Computed values

| compound | symmetry | theory | result |
|---|---|---|---|
| double perovskite Ca2MgTeO6 | - | HSE06 | computed min. direct gap 5.34 eV |
| RhTe3 | P2_1/c | r²SCAN+rVV10 | total magnetic moment per atom 0.00 μB/atom |
| FeBPO4(OH)2 | P3_221 | r²SCAN+U | ρ_calc 3.11 g/cc; energy relative to competing phases -5 meV/atom |
| ScMgIn | P6_3/mmc | PBEsol | E_f -0.36 eV/atom |
| PdAsSe | P2_13 | r2SCAN | computed band gap Eg 0.00 eV |
| LiCaBi | P4/nmm | r²SCAN+rVV10 | E_f -0.94 eV/atom |
| NbFe4Al5 | C2/m | PBEsol | mean atomic volume 12.5 Å3/atom |
| Y4Pt7Ge6 | Im-3m | r2SCAN | ρ_calc 11.65 g/cc; cohesive energy Ec 5.68 eV/atom; DOS at the Fermi level 0.403 per eV per atom |